C3H7CdCl2NO2 (space group Pna21) by r²SCAN+rVV10 -> formation energy -0.71 eV per atom
potassium neptunium chloride (K<sub>3</sub>NpCl<sub>7</sub>) (space group Cm) by r²SCAN+U -> formation energy -2.19 eV per atom
BaCaCuSi3 (space group Fmmm) by DFT-r2SCAN -> formation energy -0.48 eV per atom
cesium gadolinium sulfide (CsGdS<sub>2</sub>) (space group P6<sub>3</sub>/mmc) by r²SCAN+rVV10 -> formation energy -2.14 eV per atom
Y4Rh9Si5 (space group R-3m) by DFT-r2SCAN -> formation energy -1.08 eV per atom
CoSbP (space group Pbca) by DFT-r2SCAN -> formation energy -0.30 eV per atom
cesium lead plutonium oxide (CsPb<sub>2</sub>PuO<sub>6</sub>) (space group R3) by r²SCAN+U -> formation energy -1.84 eV per atom
lithium cerium zirconium selenide (Li<sub>3</sub>Ce<sub>2</sub>ZrSe<sub>6</sub>) (space group C2/m) by DFT-r2SCAN -> formation energy -1.77 eV per atom
thallium gold bromide (Tl<sub>2</sub>AuBr<sub>4</sub>) (space group P4/mmm) by r²SCAN+rVV10 -> formation energy -0.60 eV per atom
Pb<sub>3</sub>Cu<sub>3</sub>P<sub>4</sub>O<sub>16</sub> (space group C2/c) by DFT-r2SCAN -> formation energy -1.88 eV per atom
intermetallic MnCoIr<sub>6</sub> (space group P4/mmm) by DFT-r2SCAN -> formation energy -0.10 eV per atom
intermetallic SrRhGa<sub>4</sub> (space group Pmma) by DFT-r2SCAN -> formation energy -0.56 eV per atom
K<sub>2</sub>RuO<sub>5</sub>H<sub>2</sub> (space group P2<sub>1</sub>2<sub>1</sub>2<sub>1</sub>) by DFT-r2SCAN -> formation energy -1.39 eV per atom
intermetallic VGa (space group P2<sub>1</sub>/m) by DFT-r2SCAN -> formation energy -0.30 eV per atom
RbInS2 (space group I4/mcm) by r²SCAN+rVV10 -> formation energy -1.15 eV per atom
Cs2TaClF6 (space group C2/m) by DFT-r2SCAN -> formation energy -3.24 eV per atom
copper titanium sulfide (CuTiS<sub>2</sub>) (space group R3m) by DFT-r2SCAN -> formation energy -1.10 eV per atom
thallium copper mercury bromide (Tl<sub>2</sub>CuHgBr<sub>6</sub>) (space group C2/m) by r²SCAN+rVV10 -> formation energy -0.66 eV per atom
potassium lithium lanthanum bromide (KLiLa<sub>2</sub>Br<sub>8</sub>) (space group P2/m) by r²SCAN+rVV10 -> formation energy -2.06 eV per atom
Ge<sub>2</sub>WF<sub>8</sub> (space group P-1) by r²SCAN+U+rVV10 -> formation energy -2.38 eV per atom
intermetallic Pd<sub>3</sub>Pt<sub>4</sub>Zn (space group C2/m) by DFT-r2SCAN -> formation energy -0.20 eV per atom
Mn2PdZn9 (space group C2/m) by DFT-r2SCAN -> formation energy -0.14 eV per atom
manganese iron selenide (Mn<sub>3</sub>FeSe<sub>6</sub>) (space group R3) by DFT-r2SCAN -> formation energy -0.63 eV per atom
Sr<sub>4</sub>N<sub>2</sub>S (space group Cmcm) by DFT-r2SCAN -> formation energy -1.16 eV per atom